Formula, Symmetry, Case, Method, Remark, Result
a-TiO2 slab with 4.1 surface OH per nm², -, "reaction O-H* + MoO2Cl2 → O-MoO2Cl* + HCl at a full inhibitor layer of (dimethylamino)trimethylsilane (bound by SiMe3(NMe2) + H* → SiC3H9* + C2H7N; 3.4 per nm²), less one molecule per cell,, A = 1.46 nm², P = 10 Pa", transition-state theory on ωB97M-V//r2SCAN+rVV10, not checked against measurements; one patch of a glass that a learned potential made; with estimated vibrations, "log10 of the net rate per site in s⁻¹, ignoring competing reactions (250 °C) -0.1; log10 of the net rate per site in s⁻¹, ignoring competing reactions (400 °C) -0.4; log10 of the net rate per site in s⁻¹, ignoring competing reactions (550 °C) -0.6"
"Ru(0001), with a quarter layer of O in hcp hollows (2×2)", -, "surface O atom (bonded to 3 Ru, and to Hf of the adsorbate; 0.5 Å above the adsorbate-free surface's top heavy atom) beside the adsorbed product of the step HfCl4 → HfCl3* + Cl*, coverage 0.99 per nm²", r2SCAN ΔSCF on r2SCAN+rVV10 geometries, "its lab check passed, but had no case like this; the product may have lower forms", "core-level O 1s binding energy (from the Fermi level, calibrated to one measured line) 530.16 eV"
pair of neutral Kr and Zr atoms in vacuum, -, "lowest state found, V(r)/(Z_1Z_2e²/4πε_0r)", scalar-relativistic r2SCAN, not checked against measurements; r2SCAN's free Zr atom has a configuration that isn't the lowest in CCSD(T), screening function (1 Å apart) 0.00946; screening function (1.1 Å apart) 0.00706; screening function (1.2 Å apart) 0.00529; screening function (1.3 Å apart) 0.00391; screening function (1.4 Å apart) 0.00290; screening function (1.5 Å apart) 0.00215
VSi2 (vanadium disilicide), P6_222, "free-standing wire, 0.65 nm across and running along [2-1-10],, 12 atoms/cell, cell formula V4Si8, 300 K, I ∥ wire axis", PBEsol on rescaled r2SCAN geometries, not checked against measurements; partly reconstructed from the ideal cut; functionals differ widely on its moments, ballistic conductance (Fermi level shifted by -0.2 eV) 1.89 G₀; ballistic conductance (Fermi level shifted by -0.1 eV) 2.41 G₀; ballistic conductance (Fermi level shifted by +0.1 eV) 1.99 G₀; ballistic conductance (Fermi level shifted by +0.2 eV) 2.54 G₀
the gas-phase reaction SiBr3Cl → SiBr2Cl + Br, -, -, a collision-limit estimate on ωB97M(2)//PBE0-D3(BJ) with Lindemann falloff, not checked against measurements, "log10 of an upper bound on the rate constant in s⁻¹ (300 °C, in 100 Pa of N2) -17.8"
InGaZnO4 in the amorphous state, -, "O atom (bonded to 3 In; 2.80 Å from the defect) at an O vacancy (charge +2; the missing O was bonded to 3 In and 1 Ga; nearest metals Ga at 2.2 Å, In at 2.2 Å, In at 2.3 Å, In at 2.6 Å and Ga at 3.4 Å)", LAK on r2SCAN geometries, such values missed their lab check; a learned potential made the glass, quadrupole coupling C_Q of ¹⁷O 4.42 MHz
HCl/γ-TiAl(110) (Al-terminated), -, -, optB88-vdW//rev-vdW-DF2, the same calculation in rev-vdW-DF2 missed its lab check on binding energies, harmonic free energy of adsorption at 10 Pa (200 °C) 0.67 eV; harmonic free energy of adsorption at 10 Pa (300 °C) 0.87 eV; harmonic free energy of adsorption at 10 Pa (400 °C) 1.05 eV
one added water molecule (whole or as two hydroxyls) in amorphous In-Zn oxide (In:Zn = 1:2), -, "at a site beside a void where it rests at charge 0 as two hydroxyls, with O bonded to Zn at 1.99 Å, In at 2.18 Å, In at 2.36 Å, and O bonded to In at 2.20 Å, In at 2.21 Å, Zn at 2.46 Å", HSE06 (relaxed in HSE06), "a learned potential made the glass; not checked against measurements, and a related check on crystals missed; one site in one model", energy as two hydroxyls less that as the whole molecule -0.87 eV
the fcc Ir(111) / 6.9 Si atoms per nm² / fcc Ir(111) junction, -, "listed from the bottom up, close-packed rows parallel, the two leads aligned", r2SCAN, an idealized interface, net Bader charge per area of the Si 9.0 e/nm²
RuAl, Pm-3m, Pd on Ru's site at the top of the slip by [001] on (110), r2SCAN, "not checked against measurements; the reference site may not be converged; this method probably overstates the magnetism; the straight path's top, though a path that relaxes sideways is lower", "segregation energy (on the site nearest the fault plane, negative if bound) 0.200 eV; segregation energy (on the lowest site near the fault, negative if bound) -0.044 eV"
a single Cu adatom on one layer of pseudomorphic Ru on Mo(110), -, -, transition-state theory on RPBE with r2SCAN+rVV10's prefactor, not checked against measurements; the added element's arrangement is assumed, rate per path of hopping in the easiest direction (25 °C) 110000 s⁻¹; rate per path of hopping in the easiest direction (100 °C) 3.6e+06 s⁻¹; rate per path of hopping in the easiest direction (250 °C) 1.9e+08 s⁻¹; rate per path of hopping in the easiest direction (400 °C) 1.8e+09 s⁻¹
bare TiN(100) slab, -, "reaction Et2S2 → C2H5S* + C2H5S* (Et2S2 = diethyl disulfide), 1.16 nm² of surface per supercell", r2SCAN+rVV10, not checked against measurements, "reaction energy (from the separated reactants to the adsorbed products, with the surface annealed) -3.01 eV"
non-crystalline In–Ga–Zn oxide with [In]:[Ga]:[Zn] = 5:1:6, -, "O atom (bonded to 2 In, 1 Ga and 1 Zn at 1.84 to 2.47 Å), defect-free quenched configuration #4", LAK on r2SCAN geometries, such values missed their lab check; a learned potential made the glass, quadrupole coupling C_Q of ¹⁷O 2.88 MHz
bare MgO(100) slab, -, "etch step CHF3(g) → CHF2 (on 1 Mg and 1 O) + F (on 1 Mg) (CHF3 breaking its C-F bond), simulation box with 1.41 nm² in-plane area", HSE06-D3(BJ)//r2SCAN+rVV10, not checked against measurements, activation barrier (from the adsorbed state) 2.78 eV; transition-state energy (relative to the separated reactants) 2.46 eV; reverse barrier 2.64 eV; overall barrier (largest rise from any state to a later one) 2.78 eV
Ag, Fm-3m, -, r2SCAN, not checked against measurements, share of the projected density of states at the Fermi level (Ag s orbitals) 53 %; share of the projected density of states at the Fermi level (Ag p orbitals) 30 %; share of the projected density of states at the Fermi level (Ag d orbitals) 17 %
non-crystalline In–Ga–Zn oxide with [In]:[Ga]:[Zn] = 1:3:6, -, "Ga atom (bonded to 4 O; 2.26 Å from the defect) at an O vacancy (charge +2; the missing O was bonded to 1 In, 1 Ga and 1 Zn; nearest metals Ga at 2.3 Å, Zn at 2.4 Å, In at 2.5 Å, Ga at 2.7 Å and Zn at 3.2 Å)", r2SCAN, "not checked against measurements; a learned potential made the glass; without the cell's charged background, about 0.2 eV higher per unit of positive charge; with the core hole its sign may differ", initial-state Ga 1s binding-energy shift (relative to its element's mean in the defect-free film) 0.01 eV; initial-state Ga 1s binding-energy shift (relative to the same atom without the defect) -0.28 eV
"initially bare Ge(100), with buckled dimers (p(2×2)), after adsorbing 6.3 Br per nm²", -, "removal of one surface atom as GeBr4(g), 1.28 nm² cell", rev-vdW-DF2//r2SCAN+rVV10, not checked against measurements; an upper bound, "removal energy (at the easiest site found, with any ligands taken from the surface) 4.24 eV"
wurtzite Al0.67Sc0.33N with La on 8.33% of the cation sites, -, "(0001) film at +3% biaxial strain, one quasi-random Al28Sc16La4N48 cell", r2SCAN+rVV10, this method missed its lab check, electromechanical coupling kt² 29.3 %
wurtzite-type ZnO, -, "(0001) film, biaxial in-plane strain of -2%", PBEsol, not checked against measurements, static permittivity perpendicular to c (at fixed strain) 9.74; static permittivity along c (at fixed strain) 10.45
decomposition of surface-bound Al(C2H5)(CH3) to surface-bound Al(CH3) and C2H5 on aluminum-terminated Al3Ti(110), -, -, harmonic transition-state theory on optB88-vdW//rev-vdW-DF2, "the same calculation in rev-vdW-DF2 missed its lab check on barriers; no saddle, as the path falls straight to the products", "log10 of the forward rate constant in s⁻¹ (200 °C) 11.6; log10 of the forward rate constant in s⁻¹ (300 °C) 11.7; log10 of the forward rate constant in s⁻¹ (400 °C) 11.8; log10 of the backward rate constant in s⁻¹ (300 °C, per site at unit coverages) 11.3"
Rh8Zn5B4, Cmmm, "at the r2SCAN equilibrium geometry, lattice constants ordered c < a < b", HSE06 + Boltzmann transport with a constant relaxation time, the same calculation in r2SCAN missed its lab check on Hall coefficients for a constant mean free path; so anisotropic that a polycrystal's value can lie far from the mean, ordinary weak-field Hall coefficient at 295 K (negative if electron-like) (field along a) 3.23 ×10⁻¹⁰ m³/C; ordinary weak-field Hall coefficient at 295 K (negative if electron-like) (field along b) 1.56 ×10⁻¹⁰ m³/C; ordinary weak-field Hall coefficient at 295 K (negative if electron-like) (field along c) -0.403 ×10⁻¹⁰ m³/C; ordinary weak-field Hall coefficient at 295 K (negative if electron-like) (averaged over directions) 1.46 ×10⁻¹⁰ m³/C
"SiO2 (amorphous, free surface OH: 1.4 nm⁻²)", -, "etch step (*O)3SiF + HF(g) → (*O)2SiF2 + *OH (HF breaking the Si-O back bond), at the silicon atom that originally has one 1.58 Å Si-F bond and 1.62, 1.64 and 1.66 Å Si-O bonds, losing the 1.66 Å bond, 1.45 nm² per cell", r2SCAN+rVV10, "one patch of a glass that a learned potential made; one site of one small amorphous model; the surface is metastable, as it has a lower form; charges from the smooth valence density", total Bader charge of the atoms that came from the gas (at the transition state) -0.11 e; total Bader charge of the atoms that came from the gas (with the products adsorbed) -0.17 e
"indium gallium oxide (amorphous, 1 In per 1 Ga)", -, "O atom (bonded to 1 In and 3 Ga; 3.47 Å from the defect) at interstitial H (charge -1; as H on metal; nearest metals Ga at 1.6 Å, In at 1.8 Å, Ga at 3.3 Å, In at 3.3 Å and In at 3.5 Å)", LAK on r2SCAN geometries, such values missed their lab check; a learned potential made the glass; usually not the lowest form at this charge; includes a lasting rearrangement of the glass, quadrupole coupling C_Q of ¹⁷O 1.88 MHz
aqueous cleavage of the Sn-O bond of Sn(CH3)(OH)2-OSn(OH)2CH3 (a cluster model of a tin-oxo resist) by oxalic acid, -, "1 M etchant, 3 more waters treated explicitly, bond from the metal to the incoming group forms first", r2SCAN-D4/SMD//B3LYP-D4, "this method missed its lab check; the change with temperature is unreliable; the metal has fewer neighbors than in many solids, so may react far more easily than its film; the metal may hold too few waters; ωB97M-V's barriers on metals are below measured ones; forms with a further bridge, which can be much lower, were left out", "log10 of the Eyring rate per bond in s⁻¹ (80 °C, 1 mol/L of etchant) 8.1"